Calculations on GeBi₃SbTe₇ (space group P3m1) with LDA (remark: doubtful: it includes the strain energy of another functional's geometry) yield a formation energy of -0.15 eV/atom.
Calculations on Al₂Cu₂Rh (space group R3m) with SevenNet-l3i5 (machine-learned potential) yield a formation energy of -0.24 eV/atom.
With RPBE, we obtain for LaCuO2 (space group P3m1) (remark: doubtful: it includes the strain energy of another functional's geometry) a formation energy of -1.83 eV/atom.
Calculations on VInTe₄ (space group P2/m) with PBE+D3(BJ) yield a formation energy of -0.17 eV/atom.
With r2SCAN, we obtain for cubic perovskite CaNbO3 (space group Pm-3m) (remark: doubtful: it includes the strain energy of another functional's geometry) a formation energy of -3.02 eV/atom.
With LAK, we obtain for Ag₂Sb₂S₃Te₃ (space group Cm) (remark: doubtful: it includes the strain energy of another functional's geometry) a formation energy of -0.06 eV/atom.
Calculations on NbRuO₄ (space group Cmmm) with SevenNet-0 (machine-learned potential) yield a formation energy of -1.81 eV/atom.
Calculations on NbTi (space group Pm3̄m) with WC yield a formation energy of 0.07 eV/atom.
With PBEsol, we obtain for HfSi₂C₃ (space group I4̄m2) a formation energy of -0.05 eV/atom.
With MACE-MPA-0 (machine-learned potential), we obtain for ordered CoSi₀.₂₅Ge₀.₇₅ (space group Cm) a formation energy of -0.28 eV/atom.
Calculations on In₂GaPAs₂ (space group P3m1) with LDA yield a formation energy of -0.24 eV/atom.
With r2SCAN, we obtain for PbSi₅C₆ (space group P3m1) a formation energy of 0.09 eV/atom.
With PBE, we obtain for GaIn₄SbAs₄ (space group I4mm) a formation energy of 0.01 eV/atom.
With PBE, we obtain for Hf₂Ti₄CN (space group P3̄m1) a formation energy of -0.75 eV/atom.
With PBEsol, we obtain for PbF₂ (space group P4₂/mnm) a formation energy of -2.31 eV/atom. Experiment gives PbF2 (phase not stated) a formation enthalpy of -159 kcal/mol, or -2.3 eV/atom (298 K).
Calculations on Zr₂SrBaO₆ (space group Fm3̄m) with WC yield a formation energy of -3.37 eV/atom.
With r2SCAN, we obtain for a two-dimensional (2D) nanosheet of ordered GaSe₀.₅S₀.₅ a formation energy of -0.72 eV/atom.
Calculations on Bi₂SeTe₂ (space group C2/m) with PBE+D3(BJ) yield a formation energy of -0.21 eV/atom. In the lab, Bi2SeTe2 (R-3m) shows a formation enthalpy of -112 kJ/mol.
Calculations on GeSb2SeTe3 (space group Imm2) with PBE yield a formation energy of -0.06 eV/atom.
Calculations on Pt5Ge2Si3 (space group P4/mmm) with SevenNet-0 (machine-learned potential) (remark: doubtful: it relaxed to a cell whose proportions differ from the given one's by over 8%) yield a formation energy of -0.35 eV/atom.
Calculations on ZnSb2P2I2 (space group R3m) with r2SCAN (remark: doubtful: it includes the strain energy of another functional's geometry) yield a formation energy of 0.00 eV/atom.
With PBEsol, we obtain for AuSn8Sb (space group C222) (remark: doubtful: it includes the strain energy of another functional's geometry) a formation energy of -0.02 eV/atom.
Calculations on ScBN₂ (space group C2/m) with LDA yield a formation energy of -1.09 eV/atom.
With LDA, we obtain for MoTaS₄ (space group P6̄m2) (remark: doubtful: it includes the strain energy of another functional's geometry) a formation energy of -1.24 eV/atom.